Calculated properties

Compound & Case & Functional & Remark & Film thickness from the topmost atom of the uncoated substrate to the topmost atom of the monolayer, ignoring hydrogen [Å] \\
\hline
bare Cu(111) substrate & ordered monolayer of the thiol C12H23F3S (R-SH → RS* + ½ H2, R = 12,12,12-trifluorododecyl), 3.64 molecules per nm², 1 per cell & rev-vdW-DF2 & this kind of calculation missed its lab check; without the metal adatoms that real thiolates bind & 12.3 \\